Formula  Symmetry  Functional  Result
C₅H₁₁NO₅S  P1̄, No. 2  r²SCAN+rVV10  ∂Eg/∂p 12.8 meV/GPa; theoretical derivative of the band gap with respect to ln V -0.19 eV; theoretical volume deformation potential of the minimum direct band gap -0.89 eV; modulus of hydrostatic compression 15.0 GPa
C12H12BiCl3N2  P-1  r²SCAN+rVV10  ∂Eg/∂p -165 meV/GPa; theoretical derivative of the band gap with respect to ln V 1.91 eV; theoretical volume deformation potential of the minimum direct band gap 1.91 eV; modulus of hydrostatic compression 11.6 GPa
CuSe2O5  C2/c  r²SCAN+rVV10  ∂Eg/∂p -19.8 meV/GPa; theoretical derivative of the band gap with respect to ln V 0.60 eV; theoretical volume deformation potential of the minimum direct band gap 0.30 eV; logarithmic derivative of the magnetic moment with respect to volume 0.01; modulus of hydrostatic compression 30.1 GPa
Ba₄CaZr₅O₁₅ (barium calcium zirconium oxide)  P4/mmm, No. 123  r2SCAN  ∂Eg/∂p 12.4 meV/GPa; theoretical derivative of the band gap with respect to ln V -2.03 eV; modulus of hydrostatic compression 164 GPa
intermetallic Ba₈Ga₇  P2₁3, No. 198  r2SCAN  ∂Eg/∂p -23.2 meV/GPa; theoretical derivative of the band gap with respect to ln V 0.54 eV; theoretical volume deformation potential of the minimum direct band gap 0.54 eV; logarithmic derivative of the magnetic moment with respect to volume 0.72; modulus of hydrostatic compression 23.3 GPa
Al2Ge2O7  C2/c  r2SCAN  ∂Eg/∂p 61.8 meV/GPa; theoretical derivative of the band gap with respect to ln V -7.14 eV; theoretical volume deformation potential of the minimum direct band gap -7.14 eV; modulus of hydrostatic compression 115 GPa
CoGaAlO₄ (cobalt gallium aluminum oxide)  P4₁22, No. 91  r²SCAN+U  ∂Eg/∂p 22.3 meV/GPa; theoretical derivative of the band gap with respect to ln V -4.54 eV; theoretical volume deformation potential of the minimum direct band gap -4.54 eV; logarithmic derivative of the magnetic moment with respect to volume 0.03; modulus of hydrostatic compression 204 GPa
YZnInSe₃ (yttrium zinc indium selenide)  Cmcm, No. 63  r²SCAN+rVV10  ∂Eg/∂p -101 meV/GPa; theoretical derivative of the band gap with respect to ln V 3.04 eV; theoretical volume deformation potential of the minimum direct band gap 2.75 eV; modulus of hydrostatic compression 30.1 GPa
perovskite YbFeO₃  -  r²SCAN+U  ∂Eg/∂p 1.6 meV/GPa; theoretical derivative of the band gap with respect to ln V -0.31 eV; theoretical volume deformation potential of the minimum direct band gap -0.31 eV; logarithmic derivative of the magnetic moment with respect to volume 0.10; modulus of hydrostatic compression 194 GPa
CsO₂ (cesium oxide)  C2/m, No. 12  r2SCAN  ∂Eg/∂p -51.2 meV/GPa; theoretical derivative of the band gap with respect to ln V 1.02 eV; theoretical volume deformation potential of the minimum direct band gap 0.18 eV; logarithmic derivative of the magnetic moment with respect to volume 0.04; modulus of hydrostatic compression 20.0 GPa
CaMoN₃ (calcium molybdenum nitride)  C2/m, No. 12  r2SCAN  ∂Eg/∂p 7.7 meV/GPa; theoretical derivative of the band gap with respect to ln V -0.84 eV; theoretical volume deformation potential of the minimum direct band gap -1.13 eV; modulus of hydrostatic compression 109 GPa
Cs₂MnS₂ (cesium manganese sulfide)  Ibam, No. 72  r²SCAN+rVV10  ∂Eg/∂p -68.3 meV/GPa; theoretical derivative of the band gap with respect to ln V 1.73 eV; theoretical volume deformation potential of the minimum direct band gap 1.79 eV; logarithmic derivative of the magnetic moment with respect to volume 0.12; modulus of hydrostatic compression 25.3 GPa